DFT results

Pb2Te3 in C2/c by r2SCAN+rVV10 -> energy above hull 78 meV/atom, cohesive energy 3.06 eV/atom, density 7.78 g/cm³, formation energy with spin-orbit coupling -0.249 eV/atom
NaMgH3 in Pnma, holes by HSE06 + spin-orbit coupling -> Seebeck coefficient at 900 K (doping 1e+18 per cm³) 724 μV/K, Seebeck coefficient at 900 K (doping 1e+19 per cm³) 526 μV/K, Seebeck coefficient at 900 K (doping 1e+20 per cm³) 334 μV/K, Seebeck coefficient at 900 K (doping 1e+21 per cm³) 172 μV/K
wolframite-type InVO4 in P2/c, electrons by HSE06 + spin-orbit coupling -> Seebeck coefficient at 300 K (doping 1e+18 per cm³) -652 μV/K, Seebeck coefficient at 300 K (doping 1e+19 per cm³) -453 μV/K, Seebeck coefficient at 300 K (doping 1e+20 per cm³) -258 μV/K, Seebeck coefficient at 300 K (doping 1e+21 per cm³) -89 μV/K
Na2MoO3(SeO3) in P213 by r2SCAN -> rms displacement along one axis at 0 K (Na) 0.070 Å, rms displacement along one axis at 0 K (Mo) 0.037 Å, rms displacement along one axis at 0 K (Se) 0.039 Å, rms displacement along one axis at 0 K (O) 0.064 Å
ordered Sn0.5Si0.5Se2 in P-42c, electrons in the conduction band by r2SCAN + spin-orbit coupling (remark: The undoped crystal's own electrons and holes change the coefficient by 10 μV/K or more up to 10¹⁸ per cm³ at 900 K, and the second set's often at heavier doping and lower temperature too. Those values hang on the gap, and on giving electrons and holes the same relaxation time. r2SCAN usually makes a gap too narrow. HSE06 gives these bands a gap of 1.21 eV) -> Seebeck coefficient at 900 K (doping 1e+18 per cm³) -370 μV/K, Seebeck coefficient at 900 K (doping 1e+19 per cm³) -276 μV/K, Seebeck coefficient at 900 K (doping 1e+20 per cm³) -135 μV/K
Cu6TaNbSe8 in F-43m by r2SCAN -> elastic constant (C11) 81.3 GPa, elastic constant (C12) 16.4 GPa, elastic constant (C44) 20.4 GPa
Li4Ba3Sn8 in C2/m, p-type transport by r2SCAN + spin-orbit coupling (remark: The undoped crystal's own electrons and holes change the coefficient by 10 μV/K or more up to 10²⁰ per cm³ at 300 K, up to 10²¹ at 600 K and up to 10²¹ at 900 K, and the second set's often at heavier doping and lower temperature too. Those values, of which some even have their sign reversed, hang on the overlap, and on giving electrons and holes the same relaxation time. r2SCAN can close a real gap. HSE06 gives these bands no gap) -> Seebeck coefficient at 300 K (doping 1e+18 per cm³) -37 μV/K, Seebeck coefficient at 300 K (doping 1e+19 per cm³) -37 μV/K, Seebeck coefficient at 300 K (doping 1e+20 per cm³) -35 μV/K, Seebeck coefficient at 300 K (doping 1e+21 per cm³) 31 μV/K
Na2UW2O10 in P-1, electrons in the conduction band by r2SCAN + spin-orbit coupling (remark: The electrons are so heavy that they may hop rather than move in bands, which the calculation assumes) -> Seebeck coefficient at 600 K (doping 1e+18 per cm³) -761 μV/K, Seebeck coefficient at 600 K (doping 1e+19 per cm³) -562 μV/K, Seebeck coefficient at 600 K (doping 1e+20 per cm³) -363 μV/K, Seebeck coefficient at 600 K (doping 1e+21 per cm³) -155 μV/K
AuGaSe2 in P42/m by r2SCAN+rVV10 -> rms displacement along one axis at 0 K (Au) 0.043 Å, rms displacement along one axis at 0 K (Ga) 0.049 Å, rms displacement along one axis at 0 K (Se) 0.048 Å
SrCaGa4O8 in Imm2 by HSE06 -> electronic permittivity 3.12, refractive index 1.77, birefringence 0.051, reflectance below the gap 0.077, electronic polarisability 18.7 Å³ per formula unit
MgCN2 in R-3m by r2SCAN -> mean linear thermal expansion at 300 K 11.2 ppm/K, mean linear thermal expansion from 300 to 1000 K 12.9 ppm/K, fully quasi harmonic thermal expansion at 300 K 11.7 ppm/K, mean Gruneisen parameter at 300 K 1.28, thermal pressure at 300 K 3.1 MPa/K, zero point swelling 1.14 % of volume
ScRh3 in Pm-3m by r2SCAN -> strongest Raman line efficiency 0 ×10⁻⁹ per cm per sr, total Raman efficiency 0 ×10⁻⁹ per cm per sr
GeSi2Se6 in C2/c, temperature: 600 K by r2SCAN+rVV10 -> cubic forces at classical thermal displacements percent of harmonic 23, four phonon percent of heat carrying phonons scattering 20, tunnelling percent of conductivity 20
r-BN in R3m, at 300 K by r2SCAN+rVV10 -> median speed (heat carriers along the best direction) 10 km/s, median lifetime (heat carriers along the best direction) 7.1 ps
CsCu2Sc3Te6 in C2/m, electrons in the conduction band by HSE06 + spin-orbit coupling -> highest power factor over relaxation time (with a coefficient of at least 100 microvolt per K, 300 K) 12 ×10¹⁰ W/(m K² s)
rhombohedral Al4C3 in R-3m by r2SCAN -> band edge's slope at 300 K (valence edge at a fixed lattice) 0.17 meV/K, band edge's zero point shift (valence edge at a fixed lattice) 128 meV, band edge's shift at 300 K (valence edge at a fixed lattice) 155 meV
LaPdP in P63/mmc by r2SCAN -> plasma energy (a) 2.0 eV, plasma energy (c) 0.93 eV
hafnium disulfide (HfS2) in P63/mmc by r2SCAN+rVV10 -> highest mode slope 8.0 cm-1/GPa, highest mode Gruneisen parameter 0.53, least Gruneisen parameter of modes from 50 cm-1 0.13, bulk modulus 22 GPa [observed: HfS2 (P-3m1): bulk modulus 31.9 GPa]
KNaTeO3·3H2O in P31c, electrons in the conduction band by r2SCAN + spin-orbit coupling -> highest power factor over relaxation time (300 K) 12 ×10¹⁰ W/(m K² s), highest power factor over relaxation time (600 K) 18 ×10¹⁰ W/(m K² s), highest power factor over relaxation time (900 K) 20 ×10¹⁰ W/(m K² s)
BaLaCuTe3 in Pnma, at 300 K by r2SCAN+rVV10 -> lattice thermal conductivity 1.2 W/(m K), isotopically pure lattice thermal conductivity 1.2 W/(m K), lattice thermal conductivity in 100 nm grains 0.96 W/(m K), lattice thermal diffusivity 0.95 mm²/s, isochoric heat capacity 1.22 MJ/(m³ K), heat capacity weighted anharmonic linewidth percent of frequency 3.1
cubic CsSnBr3 in Pm-3m by r2SCAN + spin-orbit coupling (remark: The undoped crystal's own electrons and holes change the coefficient by 10 μV/K or more up to 10¹⁸ per cm³ at 600 K and up to 10¹⁸ at 900 K, and the second set's often at heavier doping and lower temperature too. Those values hang on the gap, and on giving electrons and holes the same relaxation time. r2SCAN usually makes a gap too narrow. HSE06 gives these bands a gap of 0.34 eV) -> undoped Seebeck coefficient (300 K) 116 μV/K, undoped Seebeck coefficient (600 K) 103 μV/K, undoped Seebeck coefficient (900 K) 81 μV/K
SrGe(PO4)2 in C2/m, holes by HSE06 + spin-orbit coupling -> Seebeck coefficient at 600 K (doping 1e+18 per cm³) 740 μV/K, Seebeck coefficient at 600 K (doping 1e+19 per cm³) 542 μV/K, Seebeck coefficient at 600 K (doping 1e+20 per cm³) 344 μV/K, Seebeck coefficient at 600 K (doping 1e+21 per cm³) 154 μV/K
LaRhSn in P-62m by PBEsol + spin-orbit coupling -> plasma energy 2.6 eV, root mean square Fermi speed 0.25 ×10⁶ m/s, coupling weighted logarithmic mean phonon energy 11 meV, coupling weighted root mean square phonon energy 13 meV, lambda times mean square phonon energy 120 meV², phonon energy below which half of lambda lies 12 meV
RbMg(CO3)F in P-62m by r2SCAN (remark: signs depend on the cell's orientation) -> piezoelectric stress coefficient (e11) 0.09 C/m²